DFT results

rev-vdW-DF2 predicts that ordered MoSe1.5Te0.5 in Imm2, No. 44 ((010) biaxial strain, ε = -3%) (remark: doubtful) has an average electron effective mass of 0.47 m_0. DFT-PBEsol predicts that ordered W0.375Mo0.625 in Cmm2, No. 35 (ε_[100] = +3.6%, uniaxial) has a mean atomic volume of 15.7 Å³ per atom. DFT (LDA) predicts that AuInTe2 in P-6m2, No. 187 has a D(E) averaged from about 0.4 eV below to about 0.4 eV above E_F of 0.492 states/eV per atom. DFT-r2SCAN predicts that ordered MoS0.5Se1.5 in P3m1, No. 156 (ε_[0001] = +1.2%, uniaxial) has a m_h* (harmonic average over directions) of 1.175 m_0. PET-OMat-S (machine-learned potential) predicts that Zr2VWMn4 in R-3m, No. 166 has a K_0 of 173 GPa. PET-OMat-S (machine-learned potential) gives Mg3B2O6 in Pnnm, No. 58 (-4.5% equibiaxial strain in (010), other strain components zero) a strain-induced change in total energy of 46.35 meV per atom and an average in-plane stress (tensile positive) of -19.06 GPa. DFT-PBE gives a sheet of HfSSe a valence band maximum below the vacuum level of 6.00 eV. DFT-PBEsol gives Zn2C in Fm-3m, No. 225 a density ρ of 7.033 g/cm3, an average nearest-neighbor distance ⟨d_NN⟩ of 2.220 Å, a unit-cell parameter a of 5.128 Å and a mean bond length between the Zn site and its 4 nearest neighbours of 2.220 Å.